First-principles data

At the DFT (r2SCAN) level, Sr3In2(PO4)4 (space group P21/c) shows an electron effective mass along b of 0.47 mₑ, an effective mass of conduction electrons along a direction inclined 20° to the reciprocal lattice vector a* of 0.52 mₑ and an effective mass of electrons at an angle of 20° to the crystallographic c axis of 0.58 mₑ.
According to DFT (r2SCAN), HfIr₂ (space group #141) has a λ at the reflectance dip of 490 nm and a reflectivity at the bottom of the spectral dip of 49 %.